Crystal, Symmetry, Functional, Remark, Highest phonon wavenumber at q = 0 (without LO–TO splitting) [1/cm]
tetragonal intermetallic Ru₇Pt, No. 123, SevenNet-0 (machine-learned potential), without LO-TO splitting, 159